Simulation summary

formula, space group, case, theory, remark, result
an extra Ga atom in amorphous SiO2, -, "charge 0, mean over cells' lowest sites", DD-PBE0 on r2SCAN geometries, not checked against measurements; a learned potential made the glass, solution energy (against a free Ga atom) -0.03 eV
HfN (hafnium nitride), Fm-3m, "Mo substituting for Hf, chemical potentials bounded by the elemental phases or spontaneous vacancy formation, competing compounds not considered", PBEsol on r2SCAN geometries, not checked against measurements, "solution energy (Hf-rich, Mo from bulk Mo) 2.50 eV; solution energy (N-rich, Mo from bulk Mo) 0.60 eV"
porous low-k organosilicate glass (SiCOH) with two methyl groups per three Si atoms (simulated as Si27C18O45H54), -, "one NH3 molecule, most favorable site in one cell, center to nearest glass atom 2.67 Å before insertion, shortest contact after insertion 2.64 Å for H–H", PBE0-D3(BJ) on r2SCAN+rVV10 geometries, not checked against measurements; the glass is a bond-switching model, "solution energy (from the free gas, negative if bound) -0.33 eV"
Al3Sc, Pm-3m, "interstitial P, most stable site, P next to 5 Al and 4 Sc, host Al displaced off the lattice sites, P taken from P2 gas", PBEsol on rescaled r2SCAN geometries, not checked against measurements, solution energy (without zero-point energy) 0.78 eV; solution energy (with zero-point energy from r2SCAN) 0.81 eV
amorphous hydrogenated silicon carbonitride (a-SiCN:H) containing 39 at.% hydrogen (Si36N22C28H54 model), -, "one CO molecule, most stable location in one simulation box, center-to-nearest-atom distance in undisturbed glass: 2.79 Å, shortest contact: C···H 2.69 Å", PBE0-D3(BJ) on r2SCAN+rVV10 geometries, "not checked against measurements; the glass is a bond-switching model; for the intact gas, which may also react with the glass", "solution energy (from the free gas, negative if bound) -0.30 eV"
a-Si:H with 10 at.% H (H12Si108 model), -, "one Ar atom, most stable location in one simulation box, center-to-nearest-atom distance in undisturbed glass: 2.31 Å, shortest contact: Ar···H 2.47 Å", r2SCAN+rVV10, not checked against measurements; a learned potential made the glass, "solution energy (from the free gas, negative if bound) 0.08 eV; zero-point correction to the solution energy 0.02 eV"
HfB2, P6/mmm, "Ru on B's site, rich limits set by the pure elements or spontaneous vacancies, ignoring other compounds", PBEsol on r2SCAN geometries, not checked against measurements; may not be converged with the cell's size, "solution energy (Hf-rich, Ru from bulk Ru) 4.67 eV; solution energy (B-rich, Ru from bulk Ru) 6.29 eV"
Ga atom inserted into amorphous Si3N4, -, "q = 0, average of the lowest-energy sites of the cells", r2SCAN+rVV10 on r2SCAN geometries, not checked against measurements; a learned potential made the glass; the guest binds to a flaw of the glass in some cells; charge or spin leaves the guest in some cells, solution energy (against bulk Ga) 1.41 eV; solution energy (against a free Ga atom) -1.62 eV
CoAl, Pm-3m, "C trapped at a vacancy of Co, C next to 1 Co and 4 Al, including the vacancy's formation, C taken from CH4 with release of H2, removed Co referred to the pure element", RPBE on rescaled r2SCAN geometries, "not checked against measurements; run without spin, though r2SCAN would give the crystal moments", solution energy (without zero-point energy) 5.43 eV; solution energy (with zero-point energy from r2SCAN) 4.87 eV
NiSi, Pnma, interstitial Co, optB86b-vdW on r2SCAN geometries, not checked against measurements; it pushes an atom of Ni off its site, solution energy (against bulk Co) 0.48 eV
TiO2 in non-crystalline form, -, "one H2O molecule, most stable location in one simulation box, center-to-nearest-atom distance in undisturbed glass: 2.18 Å, shortest contact: H···O 1.60 Å", rev-vdW-DF2 on r2SCAN+rVV10 geometries, "not checked against measurements; a learned potential made the glass; for the intact gas, which may also react with the glass", "solution energy (from the free gas, negative if bound) -0.37 eV"
Pd atom inserted into amorphous Ti37Al27C36, -, "seeded in the largest open-volume sites and relaxed, site-averaged", PBEsol on r2SCAN geometries, not checked against measurements; a learned potential made the glass, solution energy (against bulk Pd) -1.16 eV